Calculated properties

| formula | system | method | remark | result |
|---|---|---|---|---|
| gas-phase reaction SbH2(OSiMe3) → SbH2 + OSiMe3 | - | PBE0-D3(BJ) | - | Sb-O internuclear distance to the outgoing ligand in the undissociated reactant 1.952 Å; total Wiberg-Mayer bond order to the leaving ligand 0.75; k_rel (relaxed force constant) of the bond undergoing dissociation 324 N/m; Σq_Bader over the atoms of the leaving ligand, reactant state -0.64 e; electronic dissociation energy to frozen fragments 335 kJ mol⁻¹ |
| gas-phase reaction SbCl3(thf) → SbCl3 + THF | thf: tetrahydrofuran | PBE0-D3(BJ) | a ligand is only loosely held | Sb-O internuclear distance to the outgoing ligand in the undissociated reactant 2.714 Å; total Wiberg-Mayer bond order to the leaving ligand 0.11; Σq_Bader over the atoms of the leaving ligand, reactant state 0.02 e; electronic dissociation energy to frozen fragments 51 kJ mol⁻¹ |